DFT results

crystal; symmetry; system; theory; theoretical Kane energy of the transition across the least direct gap [eV]
AlMgS5ScZn; #156; gap: HSE06, wavelength: 589, thickness: 500; r2SCAN; 0.01
MgSiF6; R-3; gap: HSE06, wavelength: 157, thickness: 500; r2SCAN; 0.00
GeNaS4Sc; #62; gap: G0W0, wavelength: 589, thickness: 500; r2SCAN; 0.00
copper tungsten oxide Cu10W8O29; #12; gap: HSE06, wavelength: 589, thickness: 500; r2SCAN; 0.02
CaCrSb; P4/nmm; gap: HSE06, wavelength: 589, thickness: 500; r2SCAN+rVV10; 0.00
FNbO3Sn; #14; gap: HSE06, wavelength: 589, thickness: 500; r2SCAN; 0.00
manganese fluoride MnF3; #15; gap: HSE06, wavelength: 589, thickness: 500; r2SCAN+U; 0.00
zinc indium gallium sulfide ZnInGaS4; #11; gap: G0W0, wavelength: 589, thickness: 500; r2SCAN+rVV10; 2.92
thallium barium fluoride TlBaF5; #19; gap: HSE06, wavelength: 589, thickness: 500; r2SCAN+rVV10; 0.47
barium titanium arsenide Ba4TiAs4; #218; gap: HSE06, wavelength: 589, thickness: 500; r2SCAN; 0.50
Be15Al4O21; Cm; gap: HSE06, wavelength: 150, thickness: 500; r2SCAN; 8.98
Be5O24Si6Zn7; #1; gap: HSE06, wavelength: 266, thickness: 500; r2SCAN; 0.38